{"formula": "Cs2S3(1 0 0) surface", "sg": "#36", "case": "7.8 Å thick layer", "xc": "GGA-PBE", "surface energy γ [J/m^2]": 0.14}
{"formula": "ordered Ga1.5Al0.5NP(0 1 0) surface", "sg": "#8", "case": "7.0 Å thick layer", "xc": "r²SCAN+D3(BJ)", "remark": "doubtful: it includes the strain energy of another functional's geometry", "surface energy γ [J/m^2]": 1.10}
{"formula": "MgLa3(1 1 1) surface", "sg": "#221", "case": "11.6 Å thick layer", "xc": "optB88-vdW", "remark": "doubtful: it includes the strain energy of another functional's geometry", "surface energy γ [J/m^2]": 0.97}
{"formula": "rutile HfO2", "sg": "P42/mnm", "case": "(100) surface, 12.1 Å film", "xc": "LDA", "surface energy γ [J/m^2]": 1.72}
{"formula": "brookite (TiO2)", "case": "(0 1 0) surface, 4.6 Å thick layer", "observed": "TiO2 (brookite, Pbca): mean surface energy = 1 J/m² (calorimetry)", "xc": "GGA-PBEsol", "surface energy γ [J/m^2]": 0.80}
{"formula": "InGaAs2", "sg": "Pmn21", "case": "(100) surface, 6.2 Å film", "xc": "GGA-PBE", "remark": "doubtful: it includes the strain energy of another functional's geometry", "surface energy γ [J/m^2]": 0.54}
{"formula": "ZnTe(10-10) surface", "sg": "#186", "case": "12.4 Å thick layer", "observed": "ZnTe (F-43m): surface energy = 0.56 J/m² ((110) face, fracture energy, fracture experiments)", "xc": "PBE+D4", "remark": "doubtful: it includes the strain energy of another functional's geometry", "surface energy γ [J/m^2]": 0.67}
{"formula": "fcc Ni(0 0 1) surface", "case": "8.7 Å thick layer", "observed": "Ni (Fm-3m): mean surface energy = 1.9 J/m²", "xc": "CHGNet 0.3.0 (machine-learned potential)", "surface energy γ [J/m^2]": 1.96}